Calculated properties

monolayer HfSSe on monolayer SnS2, S-Hf-Se from the bottom, in AbC CbA stacking (sites labeled bottom to top, uppercase for anions and lowercase for cations, strained to the same lattice parameter) was studied in DFT-LDA (remark: not checked against measurements), where its energy referenced to the AbC AcB stacking order equals 50.73 meV per unit cell, its interlayer spacing d (between the facing atomic planes) equals 3.484 Å and its ΔV (top vacuum − bottom vacuum) equals -127.7 mV.
Within r2SCAN+rVV10, a bilayer of PtSSe (Se-Pt-S from the bottom) on PtSSe (S-Pt-Se from the bottom) with its upper layer shifted 5/12 of the cell's long diagonal from AbC CbA stacking (sites lettered from the bottom, anions in capitals, AbC AcB is at 1/3) (remark: not checked against measurements) is found to have an energy referenced to the AbC AcB stacking order of 11.83 meV per unit cell, an interlayer spacing d (between the facing atomic planes) of 3.173 Å and a ΔV (top vacuum − bottom vacuum) of 47.9 mV.
an antiparallel bilayer of CdI2-type ZnCl2 on HfS2 with its upper layer shifted 5/12 of the cell's long diagonal from AbC CbA stacking (sites lettered from the bottom, anions in capitals, strained to a common lattice, AbC AcB is at 1/3) was studied in r2SCAN+rVV10 (remark: not checked against measurements), where its energy referenced to the AbC AcB stacking order equals 7.68 meV per unit cell, its interlayer spacing d (between the facing atomic planes) equals 3.134 Å and its ΔV (top vacuum − bottom vacuum) equals 75.9 mV.
monolayer PtSSe on monolayer HfS2, S-Pt-Se from the bottom, in AbC CbA stacking (sites labeled bottom to top, uppercase for anions and lowercase for cations, strained to the same lattice parameter) was studied in optB86b-vdW (remark: not checked against measurements; sensitive to the choice of valence shells), where its energy referenced to the AbC AcB stacking order equals 79.26 meV per unit cell and its interlayer spacing d (between the facing atomic planes) equals 3.527 Å.